Simulation summary

Q: What does DD-r2SCAN give for cobalt on the hafnium site (CoHf) in monoclinic HfO2 (No. 14) (M_tot = 4 μ_B at q = +1, M_tot = 5 μ_B at q = 0, metastable state at q = +1) (remark: the same atoms are lower as another defect; may be a broken-symmetry spin state; the carrier changes its orbital on the way; the host also self-traps holes; from an extrapolated curve; such barriers missed their lab check, and real ones can be far lower)?
A: The classical capture barrier from the configuration-coordinate curves (hole capture at charge 0) is 0.04 eV and the Marcus capture barrier (hole capture at charge 0) is 0.05 eV.